We ran r2SCAN+rVV10 with HSE06 band edges on the NaInS2 (10-11)/yttrium disilicate (110) interface and found that its valence offset (film less substrate) is 1.38 eV and its conduction offset (film less substrate) is -2.43 eV.
We ran r2SCAN+rVV10 with HSE06 band edges on the xenon difluoride (101)/trigonal silica (10-10) interface and found that its valence offset (film less substrate) is 1.64 eV and its conduction offset (film less substrate) is -2.34 eV.
We ran r2SCAN+rVV10 with HSE06 band edges on the bismuth oxyiodide (001)/trigonal lanthanum oxide (0001) interface and found that its valence offset (film less substrate) is -0.587 eV and its conduction offset (film less substrate) is -3.85 eV.
We ran r2SCAN+rVV10 with HSE06 band edges on the tin dioxide (110)/hexagonal gallium nitride (10-10) interface and found that its valence offset (film less substrate) is -1.57 eV and its conduction offset (film less substrate) is -1.92 eV.
We ran r2SCAN+rVV10 with HSE06 band edges on the barium zinc fluoride (110)/ScAlN2 (100) [wurtzite (11-20)] interface, coincidence cell 2 and found that its valence offset (film less substrate) is -3.28 eV and its conduction offset (film less substrate) is -0.327 eV.
When the aluminum arsenide (111)A/CaZn2As2 (0001) interface is calculated with r2SCAN+rVV10 with HSE06 band edges, the valence offset (film less substrate) is -0.251 eV and the conduction offset (film less substrate) is 0.516 eV.
When the RbErS2 (0001)/gallium arsenide (111)A interface, coincidence cell 2 is calculated with r2SCAN+rVV10 with HSE06 band edges (remark: 4f levels left out), the valence offset (film less substrate) is 0.884 eV and the conduction offset (film less substrate) is 2.74 eV.
When Cmcm MgTi2O5(110) on R-3c Al2O3(01-12) is calculated with r2SCAN+rVV10 with HSE06 band edges, the valence offset (film less substrate) is -0.0202 eV and the conduction offset (film less substrate) is -3.77 eV.
When the MgO2H2 (0001)/gallium selenide (0001) [P6_3/mmc] interface is calculated with r2SCAN+rVV10 with HSE06 band edges, the valence offset (film less substrate) is -0.328 eV and the conduction offset (film less substrate) is 4.42 eV.
We ran r2SCAN+rVV10 with HSE06 band edges on the bismuth telluride (0001)/thorium dioxide (111) interface and found that its valence offset (film less substrate) is 1.51 eV and its conduction offset (film less substrate) is -4.26 eV.
We ran r2SCAN+rVV10 with HSE06 band edges on the Ca3PN (100)/barium stannate (100) interface and found that its valence offset (film less substrate) is 3.22 eV and its conduction offset (film less substrate) is 2.25 eV.
When the lanthanum chromite (001)/silicon (110) interface is calculated with r2SCAN+rVV10 with HSE06 band edges, the valence offset (film less substrate) is -2.31 eV and the conduction offset (film less substrate) is 0.983 eV.
When the lanthanum oxychloride (001)/Ge2As2Te5 (0001) interface is calculated with r2SCAN+rVV10 with HSE06 band edges, the valence offset (film less substrate) is -3.21 eV and the conduction offset (film less substrate) is 1.94 eV.
We ran r2SCAN+rVV10 with HSE06 band edges on the bismuth selenide (0001)/hafnium diselenide (0001) interface and found that its valence offset (film less substrate) is -0.0625 eV and its conduction offset (film less substrate) is -0.840 eV.
We ran r2SCAN+rVV10 with HSE06 band edges on Cmcm CsCuO(110) on P4/nmm NaMgAs(001), fit 2 and found that its valence offset (film less substrate) is -0.805 eV and its conduction offset (film less substrate) is -0.373 eV.
When P-4m2 InGaP2(001) [zincblende (100)] on F-43m ZnS(110) is calculated with r2SCAN+rVV10 with HSE06 band edges, the valence offset (film less substrate) is 0.922 eV and the conduction offset (film less substrate) is -0.702 eV.
When the IGZO (11-20)/LaAsTe (001) interface is calculated with r2SCAN+rVV10 with HSE06 band edges, the valence offset (film less substrate) is -2.96 eV and the conduction offset (film less substrate) is -0.428 eV.
We ran r2SCAN+rVV10 with HSE06 band edges on the antimony trisulfide (100)/potassium hexachloropalladate(IV) (110) interface and found that its valence offset (film less substrate) is 1.73 eV and its conduction offset (film less substrate) is 1.38 eV.
When the beryllium sulfide (111)B/hexagonal molybdenum ditelluride (0001) interface is calculated with r2SCAN+rVV10 with HSE06 band edges, the valence offset (film less substrate) is -1.17 eV and the conduction offset (film less substrate) is 1.70 eV.
When the strontium telluride (100)/cubic zirconia (110) interface is calculated with r2SCAN+rVV10 with HSE06 band edges, the valence offset (film less substrate) is 2.73 eV and the conduction offset (film less substrate) is -0.0667 eV.
When Cmcm Sr2Ta2O7(010) on I4/mmm Ba2SnO4(001) is calculated with r2SCAN+rVV10 with HSE06 band edges, the valence offset (film less substrate) is -1.69 eV and the conduction offset (film less substrate) is -1.75 eV.
We ran r2SCAN+rVV10 with HSE06 band edges on the boron phosphide (110)/cubic cadmium selenide (110) interface, coincidence cell 2 and found that its valence offset (film less substrate) is 1.50 eV and its conduction offset (film less substrate) is 2.06 eV.
We ran r2SCAN+rVV10 with HSE06 band edges on the copper aluminum diselenide (110)/strontium pyroniobate (010) interface and found that its valence offset (film less substrate) is 3.21 eV and its conduction offset (film less substrate) is 1.46 eV.
We ran r2SCAN+rVV10 with HSE06 band edges on the silicon (111)/indium monoselenide (0001) [P-6m2] interface, coincidence cell 2 and found that its valence offset (film less substrate) is -0.460 eV and its conduction offset (film less substrate) is -0.445 eV.